[r2SCAN meta-GGA] BaSrInTaO6 [R3]: density = 7.36 g/cc, energy relative to competing phases = 15 meV/atom, atomisation energy per atom = 6.09 eV per atom
[r2SCAN meta-GGA] MoTiN2 [Imm2]: density = 7.30 g/cc, energy relative to competing phases = -8 meV/atom, atomisation energy per atom = 6.22 eV per atom, N(EF) = 0.07 per eV per atom